compound & symmetry & theory & result \\
\hline
DyIn4Ti2 & No. 139 & PET-OMat-S (machine-learned potential) & elastic stiffness constant C44 46.13 GPa; highest Γ-point phonon frequency of the simulation cell 227.7 cm^-1; Poisson's ratio (Voigt–Reuss–Hill average) 0.263; vL (polycrystal) 4.096 km/s; transverse elastic wave velocity in the polycrystal 2.323 km/s; Debye temperature ΘD from the average sound velocity 274.4 K \\
SrAl2As2 & P63/mmc & MACE-MPA-0 (machine-learned potential) & elastic stiffness constant C44 44.66 GPa; Poisson's ratio (Voigt–Reuss–Hill average) 0.231; vL (polycrystal) 5.401 km/s; transverse elastic wave velocity in the polycrystal 3.193 km/s; Debye temperature ΘD from the average sound velocity 360.9 K \\
CoAgCu2 & R3m & PET-OMat-S (machine-learned potential) & elastic stiffness constant C44 37.17 GPa; Poisson's ratio (Voigt–Reuss–Hill average) 0.348; vL (polycrystal) 4.553 km/s; transverse elastic wave velocity in the polycrystal 2.200 km/s; Debye temperature ΘD from the average sound velocity 311.5 K \\
AuTiZr2 & No. 123 & EAM (force field) & elastic stiffness constant C44 45.09 GPa; Poisson's ratio (Voigt–Reuss–Hill average) 0.392; vL (polycrystal) 4.244 km/s; transverse elastic wave velocity in the polycrystal 1.789 km/s; Debye temperature ΘD from the average sound velocity 218.6 K \\
Hg2STe2Zn & No. 119 & DFT (PBEsol) & elastic stiffness constant C44 22.40 GPa; Poisson's ratio (Voigt–Reuss–Hill average) 0.348; vL (polycrystal) 3.169 km/s; transverse elastic wave velocity in the polycrystal 1.529 km/s; Debye temperature ΘD from the average sound velocity 166.4 K \\
Rh2NiGa3 & P4/mmm & MACE-MPA-0 (machine-learned potential) & elastic stiffness constant C44 66.98 GPa; Poisson's ratio (Voigt–Reuss–Hill average) 0.364; vL (polycrystal) 4.982 km/s; transverse elastic wave velocity in the polycrystal 2.307 km/s; Debye temperature ΘD from the average sound velocity 325.0 K \\
Fe2Co2Ni & R3m & EAM (force field) & elastic stiffness constant C44 43.67 GPa; Poisson's ratio (Voigt–Reuss–Hill average) 0.354; vL (polycrystal) 5.062 km/s; transverse elastic wave velocity in the polycrystal 2.404 km/s; Debye temperature ΘD from the average sound velocity 359.6 K \\
FeNi5Pt & No. 160 & EAM (force field) & elastic stiffness constant C44 57.49 GPa; Poisson's ratio (Voigt–Reuss–Hill average) 0.332 \\